Computed values

BaMnO₂ (P3₁21), (01-12) surface plane / r²SCAN+U / ionization potential: 3.51 eV
TiMo₃C₄ (R3m) / DFT (r2SCAN) / bulk modulus: 335 GPa
Sr2BiFeSb2O12 (P312) / hybrid DFT (HSE06) / calculated least direct gap: 2.69 eV
Co₅Pt₄Ge (P4/m) / DFT (r2SCAN) / volume: 13.4 Å³/atom
NiBeP (F-43m) / DFT (r2SCAN) / magnetic moment: 0.00 μB/atom
NbSbO₅ (Cc) / DFT (r2SCAN) / density: 5.92 g/cm³ / energy above competing phases: 7 meV/atom / cohesive energy: 5.45 eV/atom
LiTi₉Ta₄NS₂₅ (P3) / DFT (r2SCAN) / volume: 20.1 Å³/atom
Ti₅Au₄C₄ (R-3m) / DFT (r2SCAN) / formation energy: -0.72 eV/atom
Na2Si2O5 (Pccn) / DFT (r2SCAN) (remark: with most of the surface rearranged) / mean surface energy of the equilibrium shape: 1.05 J/m² / share of the equilibrium shape on its main form of face: 46 % / flatness of the equilibrium shape: 1.23 / elongation of the equilibrium shape: 1.1 / sphericity of the equilibrium shape: 0.91 / formation energy of a 5 nm particle: -2.594 eV per atom
ordered Sn₀.₇Ge₀.₃O₂ (Cmmm) / DFT (r2SCAN) / formation energy: -1.82 eV/atom
ThOsAlH2 (P63/mmc) / DFT (r2SCAN) / formation energy: -0.53 eV/atom
HfSn₂O₆ (Pbcn) / r²SCAN+rVV10 / magnetic moment: 0.00 μB/atom